Computed values

- an N vacancy near the interface of SiO2 on Si3N4 (model 2), 2.2 Å into the amorphous Si3N4 from interface 2, at a site bonded to 3 Si: TASK (remark: one site in one model; the glass itself may hold the carrier; the defect moves or rebonds away from this site; the same calculation in HSE06 missed its lab check) transition level above valence band of amorphous Si3N4 (-1/-3) 3.82 eV